[r2SCAN meta-GGA] SnSr3BaGe3 (Pmm2, orthorhombic): density = 4.840 g/cm³, mean distance to the nearest neighbour = 3.037 Å, lattice constant a = 4.325 Å, lattice constant b = 4.955 Å, lattice constant c = 11.79 Å, mean distance from the Sn site to its 2 nearest neighbours = 2.768 Å
[mBEEF] GaPtHf (P-6m2, hexagonal): density of states within about 0.2 eV of the Fermi level = 0.535 states/eV per atom, mean Fermi velocity = 4.988 10⁵ m/s